Calculations on RuMo3Si8 (Cmmm) (-2% uniaxial strain along [010]) with DFT (PBEsol) yield a density of states within about 0.4 eV of the Fermi level of 0.312 states/eV per atom, an energy relative to the unstrained cell of 6.960 meV/atom and a uniaxial stress, positive in tension of -7.416 GPa.
Measurements on unstrained KTa0.5Nb0.5O3 (alloy) find a band gap of 3.6 eV. Calculations on K₂NbO₆Ta (Pm) ((001) in-plane biaxial strain of -1.5%) with DFT (PBEsol) yield a calculated band gap of 1.77 eV.